Within r2SCAN ΔSCF on r2SCAN+rVV10 geometries, a surface Zr atom (bonded to 6 O, and to O of the adsorbate; 1.6 Å below the adsorbate-free surface's top heavy atom) beside intact adsorbed MeCHO on surface-hydroxylated m-ZrO2(-111) (4.5 OH_br/nm²) (coverage = 0.75/nm2) (remark: its lab check passed, but had no case like this; its calibration, in a metal, may not carry over; a bond of the surface opens; less sure for a transition metal in a compound) is found to have a Zr 3d5/2 binding energy (referenced to the vacuum level of the adsorbate-free surface, calibrated to one measured line) of 186.06 eV.